Simulation summary

Formula	Symmetry	System	Theory	Remark	log₁₀ ceq (dissolved Br atoms per host atom, T = 100 °C)	log₁₀ ceq (dissolved Br atoms per host atom, T = 400 °C)	log₁₀ ceq (dissolved Br atoms per host atom, T = 800 °C)
dinickel silicide (Ni2Si)	Pnma, orthorhombic	Br_i defect, host Si forced off its site and replaced there by Br, exposed to 1 bar Br2 gas, compound formation suppressed	PBEsol on rescaled r²SCAN geometries	not checked against measurements; the whole cell distorts with the interstitial, so it may depend much on the cell's size; the small cell strains the interstitial, raising its energy	-101.0	-58.0	-38.0
titanium disilicide (TiSi2)	Cmcm, orthorhombic	Br_i defect, host Si forced off its site and replaced there by Br, exposed to 1 bar Br2 gas, compound formation suppressed	r²SCAN+rVV10 on rescaled r²SCAN geometries	not checked against measurements; the lowest interstitial has a host atom off its site, which may take a high barrier to reach	-102.8	-59.1	-38.7
tantalum monocarbide (TaC)	Fm-3m, cubic	Br_i defect, host C forced off its site and replaced there by Br, exposed to 1 bar HBr + 1 bar H2, compound formation suppressed	r²SCAN+rVV10 on rescaled r²SCAN geometries	not checked against measurements; the small cell strains the interstitial, raising its energy	-151.9	-86.3	-55.9
vanadium disilicide (VSi2)	P6222, hexagonal	Br_i defect, host Si forced off its site and replaced there by Br, exposed to 1 bar HBr + 1 bar H2, compound formation suppressed	PBEsol on rescaled r²SCAN geometries	not checked against measurements; the lowest interstitial has a host atom off its site, which may take a high barrier to reach; in the undisturbed crystal it would dissolve less, bind to vacancies much more strongly and perhaps move faster	-114.3	-65.6	-43.0
nickel (Ni)	Fm-3m, cubic	Br_i defect, 1 bar Br2 atmosphere, ferromagnetic host, assuming solid solution only with no compound formed	RPBE	not checked against measurements; the small cell strains the interstitial, raising its energy	-88.9	-51.1	-33.5
platinum (Pt)	Fm-3m, cubic	Br–vacancy complex, equilibrium vacancies, 1 bar HBr + 1 bar H2, compound formation excluded	PBEsol on rescaled r²SCAN geometries	not checked against measurements; run without spin, though r2SCAN would give the crystal moments	-45.6	-26.9	-18.1